DFT results

Task: estimate the SevenNet-l3i5 (machine-learned potential) result for a sheet of Cr2Si2TeS5 (remark: not the ground state; doubtful: the cell and its end members may not have kept one structure).
Answer: energy of mixing from CrSiTe3 and CrSiS3 as such sheets 28.53 meV/atom

Task: estimate the WC result for a sheet of Cr2Si2Te5S (remark: doubtful: it includes the strain energy of another functional's geometry).
Answer: energy of mixing from CrSiTe3 and CrSiS3 as such sheets 14.00 meV/atom